Computed values

Formula	Space group	Case	experimental value	Functional	Remark	Result
BaMg2P2O8	P-3, no. 147	-	-	r²SCAN	-	volume 15.2 A^3/atom
TaWGe2Si2	P4/mmm, no. 123	-	-	v2-sregTM	-	N(E) within ~0.4 eV of E_F 0.241 states/eV per atom
SrFe2NAs	Cmcm, no. 63	-	-	GGA-PBEsol	-	N(E) within ~0.2 eV of E_F 0.669 states/eV per atom; G_H 84.48 GPa; aggregate Young's modulus Y (VRH) 212.8 GPa; Voigt-Reuss-Hill Poisson ratio ν_VRH 0.259; polycrystalline longitudinal sound velocity 6.121 km s⁻¹; transverse elastic wave velocity in the polycrystal 3.489 km s⁻¹
ScAuIn	P-6m2, no. 187	-	-	GGA-PBEsol	-	heat of formation -0.61 eV per atom
A-type Y2O3	P-3m1	(10-11) surface, 11.1 Å film	Y2O3 (Ia-3): electron affinity 1.84 eV	r²SCAN	-	E_vac − E_CBM 1.28 eV
V2Se3SN6Cl4	P1, no. 1	-	-	PET-OMat-S+D3(BJ) (machine-learned potential)	-	heat of formation -0.24 eV per atom
Ti3Sb	Pm-3m	(111) surface, 4.7 Å film	-	PBEsol+DMFT	-	long-time d-shell moment in the paramagnet (maximum over sites) 0.336 μB; largest instantaneous d-shell magnetic moment 1.721 μB; quasiparticle mass enhancement factor m*/m_b 1.323
Ni2Al2Se5	P-3m1	sheet, 1 layer	-	SCAN+rVV10	not the ground state; doubtful	N(E) within ~0.2 eV of E_F 0.383 states/eV per atom